Task: estimate the HSE06 ΔSCF on r2SCAN+rVV10 geometries result for a C atom (in C4H8O; bonded to 2 H and 2 C; one of 2 alike) of reacted butanal (turned into C4H9O2 (with OH from the slab, on Ti)) on hydroxylated anatase TiO2(001), with 4.7 terminal OH per nm² (coverage 0.78 per nm²) (remark: the real surface's full reconstruction is left out; other products may be lower).
Answer: C 1s binding energy (referenced to the vacuum level of the adsorbate-free surface, calibrated to one measured line) 290.06 eV

Q: What does CCSD(T)//ωB97X-D3(BJ) give for the gas-phase dissociative ionization e⁻ + NbF4Cl → NbF4 + Cl⁺ + 2 e⁻ (remark: not checked against measurements)?
A: The thermodynamic threshold (T = 0 K) is 16.51 eV.

Q: What does rev-vdW-DF2 give for an ordered monolayer of the phosphonic acid C18H39O3P (R-PO(OH)2 → RPO3H* + H*, R = octadecyl, H* on a surface anion) on bare tetragonal SrTiO3(001), TiO2-ended (grafting density 2.2 molecules/nm², 2 per simulation cell) (remark: this kind of calculation missed its lab check; such tilts were far too large)?
A: The average cant angle of the tails, measured from the surface normal is 66.5 °.

Task: estimate the ωB97M-V/SMD//B3LYP-D4 result for the aqueous cleavage of the Si-Si bond of Si(SiH3)3-SiH3 (a cluster model of silicon) by OH⁻ with N(CH3)4⁺ (3 further explicit waters, etchant at 1 mol/L, its parts already together, associative path) (remark: this method missed its lab check).
Answer: electronic energy change on forming the reactant complex from the isolated reactants -27.5 kJ/mol, electronic energy change from the separated reactants to the first transition state (forming the Si-O bond) -22.3 kJ/mol, electronic energy of formation of the first intermediate (adduct) from the isolated reactants -30.7 kJ/mol, electronic energy of TS2 (Si–Si bond cleavage) relative to separated reactants -5.3 kJ/mol, INT2 electronic energy relative to infinitely separated reactants (bond broken, new substituent on the central atom) -10.9 kJ/mol and relative electronic energy of TS3 (H transfer, separated reactants set to zero) -3.9 kJ/mol